Computed values

Ga<sub>0.6875</sub>Al<sub>0.3125</sub>N/GaN interface on a (0001) GaN substrate
functional: HSE06 + SOC
remark: this method failed a lab check: barrier for holes
valence-band edge of Ga0.6875Al0.3125N above that of GaN: -0.239 eV

YOI/WS<sub>2</sub> heterobilayer
functional: r2SCAN+rVV10
interfacial binding energy (E<sub>b</sub>): 13.7 meV Å⁻²
interfacial distance: 3.61 Å
interface dipole energy: -0.0609 eV

orthorhombic AlInN<sub>2</sub> (100) [wurtzite (11-20)] on tetragonal ZnGa<sub>2</sub>Se<sub>4</sub> (100)
functional: r2SCAN+rVV10 with HSE06 band edges
valence-band edge of AlInN<sub>2</sub> above that of ZnGa<sub>2</sub>Se<sub>4</sub>: 0.522 eV
conduction-band edge of AlInN<sub>2</sub> above that of ZnGa<sub>2</sub>Se<sub>4</sub>: 0.609 eV

P63/mmc Tl(0001) on P63/m Si3N4(10-10), fit 2
functional: r2SCAN+rVV10
shortest distance across the interface: 2.39 Å
interface dipole potential: -2.16 eV

tetragonal B<sub>2</sub>AsP(100) (I-42d)
functional: r2SCAN+rVV10
valence band maximum below the vacuum level: 5.3 eV

rhombohedral KLaTe<sub>2</sub> (10-11) on cubic Si (100), coincidence cell 2
functional: r2SCAN+rVV10 with HSE06 band edges
valence-band edge of KLaTe<sub>2</sub> above that of Si: -0.599 eV
conduction-band edge of KLaTe<sub>2</sub> above that of Si: 0.244 eV

hexagonal V<sub>2</sub>AlC (0001) on a tetragonal NbP (101) substrate
functional: r2SCAN+rVV10
work of separation (WoS): 4.42 J m-2
shortest distance across the interface: 2.23 Å
contact potential V<sub>c</sub>: 0.364 eV

Fm-3m BaTe(100) on Cmcm Ta3N5(001)
functional: r2SCAN+rVV10
work of separation (WoS): 1.30 J m-2
shortest distance across the interface: 2.59 Å
interface dipole potential: 0.0339 eV

Fm-3m NbN(100) on I4/mmm Ba2ZrS4(001)
functional: r2SCAN+rVV10 with HSE06 band edges
remark: this method failed a lab check: a barrier's change between two metals on one substrate
electron injection barrier: -0.444 eV
hole injection barrier: 1.81 eV

monoclinic Sc<sub>5</sub>O<sub>2</sub> (C2/m), partner: Ni(111), face: (1 0 -1)
functional: r2SCAN+rVV10
W<sub>ad</sub> on Ni(111) (r²SCAN+rVV10): 4.11 J m-2

cubic ScN (100) on cubic HfPdSn (100)
functional: r2SCAN+rVV10 with HSE06 band edges
valence-band edge of ScN above that of HfPdSn: -0.231 eV
conduction-band edge of ScN above that of HfPdSn: 0.112 eV

Pnma GdGaO3(100) on Ia-3 Lu2O3(110)
functional: r2SCAN+rVV10 with HSE06 band edges
remark: 4f levels left out
valence-band edge of GdGaO<sub>3</sub> above that of Lu<sub>2</sub>O<sub>3</sub>: -1.41 eV
conduction-band edge of GdGaO<sub>3</sub> above that of Lu<sub>2</sub>O<sub>3</sub>: -1.30 eV

Ta2CoSi2 (C2/m)
functional: r2SCAN
bulk elastic modulus: 230 GPa

Fm-3m Ag(111) on P42/mbc SeO2(100)
functional: r2SCAN+rVV10
shortest distance across the interface: 2.46 Å
interface dipole potential: -0.303 eV

Pmn21 Ag3PS4(110) on R-3 Y6WO12(01-12)
functional: r2SCAN+rVV10
work of separation (WoS): 1.03 J m-2
shortest distance across the interface: 2.18 Å
interface dipole potential: 2.00 eV

orthorhombic FeCo<sub>3</sub>Ge (Cmcm)
functional: r2SCAN
enthalpy of formation: -0.1 eV per atom